Computed values

At the HSE06 level, Pd substituting for Au (6-fold site) in Ca2Au9Sn in C2/m (1 in 27) shows an energy of substitution of -0.54 eV.

According to r2SCAN, Cd substituting for In (next to 2 As and 2 Sb) in In3Al3As4Sb2 in No. 3 (sublattice concentration 1/6) (remark: doubtful) has an energy of substitution of 0.71 eV.

According to PBEsol, Te substituting for Bi in IrAgBi2O8 in P2/m (1 in 4) has an energy of substitution of -0.11 eV.

At the r2SCAN level, La substituting for Hf in Hf3Zn3N in Fd-3m (1 in 12) shows an energy of substitution of 1.74 eV.

At the PBEsol level, Si substituting for Ge in Zn2GeO4 in I41/amd (1 in 4) shows an energy of substitution of -2.93 eV.

According to SOGGA, S substituting for Cl in Rb2NbCl6 in Fm-3m (1 in 24) (remark: doubtful: it includes the strain energy of another functional's geometry) has an energy of substitution of 0.70 eV.

According to PET-OMat-S (machine-learned potential), Au substituting for Pt (9-fold site) in HfPtAl intermetallic in No. 190 (sublattice concentration 1/12) has an energy of substitution of 1.53 eV.

According to r2SCAN, Y substituting for Sn in NaCl-type SnSe (sublattice concentration 1/16) (remark: doubtful) has an energy of substitution of -3.41 eV.

According to r2SCAN+SOC, Hf substituting for Ca in Ca2Ni3GaSi4 (calcium nickel gallium silicide) in No. 115 (sublattice concentration 1/8) (remark: doubtful: it includes the strain energy of another functional's geometry) has an energy of substitution of -0.21 eV.

According to HSE06, Pb substituting for Si in Ti5Si2Bi in No. 69 (sublattice concentration 1/8) has an energy of substitution of 2.71 eV.

At the r2SCAN+D3(BJ) level, Te substituting for Se (6-fold site) in Bi8Se3 (bismuth selenide) in No. 12 (sublattice concentration 1/9) shows an energy of substitution of 0.43 eV.

According to PET-OMat-S (machine-learned potential), In substituting for Si in Zr2MoSi2 (zirconium molybdenum silicide) in No. 127 (sublattice concentration 1/12) has an energy of substitution of 2.49 eV.

At the PBEsol level, W substituting for Nb in η-carbide Nb3Cr3C (sublattice concentration 1/12) shows an energy of substitution of 0.38 eV.

According to HSE06, Cl substituting for O (site 1 of 7) in Y3TaO7 (yttrium tantalum oxide) in No. 2 (sublattice concentration 1/28) has an energy of substitution of 3.64 eV.

According to PET-OMat-S (machine-learned potential), Al substituting for Ge (site 2 of 7) in SnGe6 in Imm2 (1 in 24) has an energy of substitution of 0.12 eV.

According to r2SCAN, Ge substituting for B in In2BNP2 in No. 156 (sublattice concentration 1/4) (remark: doubtful: it includes the strain energy of another functional's geometry) has an energy of substitution of 0.20 eV.